First-principles data

Fe<sub>7</sub>Mn in Fm-3m by DFT (PBEsol) (remark: doubtful) -> K<sub>0</sub> 233 GPa
BaCaGa<sub>2</sub>Zn<sub>2</sub> in P-3m1 by hybrid DFT (HSE06) -> K<sub>0</sub> 42 GPa